Simulation summary

Crystal; Space group; Case; Theory; Remark; Electron band mass [m₀]
Mg3Zn5O8; P3m1; +2% biaxial strain in the (11-20) plane; DFT (PBEsol); -; 0.23
Ge1 O4 Si1; No. 82; on the lattice of SnSiO4; DFT (PBE); -; 0.57
Hg1 Pb1 Se2; -; 2D sheet, -0.75% biaxial strain in its plane; GLLB-SC; -; 0.09
Ge1 N8 Si5; No. 9; -2.4% uniaxial strain along [100]; DFT (PBEsol); -; 0.51
O1 Sn1; No. 31; -; rSCAN; -; 0.32
Ba1 O3 Sr1 Zn1; No. 44; -; DFT (PBE); -; 0.58
Ce1 O1 S1; No. 216; -; PBE+D3(BJ); doubtful; 2.92
Cl6 Cs2 In1 Li1; No. 225; -; DFT (PBEsol); -; 0.48
BaSrZr2O6; Fm-3m; -; GLLB-SC; -; 0.57
Cd1 S2 Sn1; No. 160; -; PBE+D3(BJ); -; 0.57
Mo1 S3 Se1 W1; No. 8; +3% biaxial strain in the (100) plane; DFT (LDA); doubtful: the gap is so narrow that the bands may be inverted; 0.49
Cr1 F5 Sc1; No. 71; -; RPBE; doubtful: the gap is so narrow that the bands may be inverted; 1.76
Ca1 La1 O4 Sc1; No. 107; -; DFT (PBE); -; 0.80
Mg1 O4 Zn3; No. 25; +1.5% biaxial strain in the (001) plane, other dimensions held; SCAN; -; 0.23
Al2 Ga2 In1 P5; No. 160; -1.5% biaxial strain in the (11-20) plane; DFT (PBEsol); -; 0.36
LaYAl2O6; R32; -; DFT (PBEsol); -; 1.30